Calculated properties

As on Si's site next to Ga on Si's site in alpha-quartz SiO2 [P3221] (charge +1, spin 1/2, about C1 symmetry, nucleus: As with 4 O at 1.65 to 1.68 Å, part of the defect, 4.39 Å from the atom with the most spin) was studied in r²SCAN on HSE06 geometries (remark: HSE06, which gave the structure, may spread the hole too far; the isotropic part lacks core polarization; in a test radical the isotropic part was over 25% off the all-electron value), where its isotropic ⁷⁵As hyperfine coupling a equals -3.39 MHz and its axial ⁷⁵As hyperfine coupling b (A∥ = a + 2b) equals 0.10 MHz. The complex formed by the hydrogen interstitial and substitutional selenium on the arsenic site in ZB gallium arsenide (charge +1, spin 1/2, about C3v symmetry, nucleus: As with 4 Ga at 2.42 to 2.45 Å, 4.61 Å from the atom with the most spin, mean of 3 alike) was studied in PBEsol on HSE06 geometries (remark: this charge is never the stable one; the isotropic part lacks core polarization; in a test radical the isotropic part was over 25% off the all-electron value), where its isotropic ⁷⁵As hyperfine coupling a equals 14.6 MHz and its axial ⁷⁵As hyperfine coupling b (A∥ = a + 2b) equals 12.6 MHz. The complex formed by substitutional iron on the gallium site and substitutional arsenic on the nitrogen site in wurtzite gallium nitride [P63mc, No. 186] (charge 0, spin 5/2, about C3v symmetry, nucleus: As with 3 Ga at 2.27 Å and 1 Fe at 2.30 Å, part of the defect, 2.3 Å from the atom with the most spin) was studied in DFT-HSE06 (remark: the isotropic part lacks core polarization; in a test radical the isotropic part was over 25% off the all-electron value), where its isotropic ⁷⁵As hyperfine coupling a equals 72.0 MHz and its axial ⁷⁵As hyperfine coupling b (A∥ = a + 2b) equals 10.6 MHz.